First-principles data

* ScAl2Ge2 [P-3m1]: GGA-PBEsol G-modulus 34 GPa, Young's modulus of elasticity 90 GPa
* Ge2SiO6 [C2/c]: r²SCAN ρ 3.37 g/cm³, formation energy ΔE_cp relative to the most competing phases 76 meV per atom, crystal binding energy relative to isolated atoms 5.42 eV per atom
* Cu3GeP7 [P21/m]: r²SCAN cell volume per atom 16.5 Å3/atom
* rock-salt PbSe, interstitial N: the study of a defect (r2SCAN+rVV10, against HSE06's band edges) defect formation energy for a midgap Fermi level, minimized over the allowed atomic chemical potentials 3.79 eV, formation energy of the interstitial with the Fermi level at midgap, referenced to the pure element 2.76 eV